Simulation summary

Q: What does r2SCAN give for PbCd3Se2S2 (P1) (P1 order with 68% unlike pairs) (remark: doubtful: it includes the strain energy of another functional's geometry)?
A: The energy relative to the Cm order with 64% unlike pairs is 6.364 meV/atom.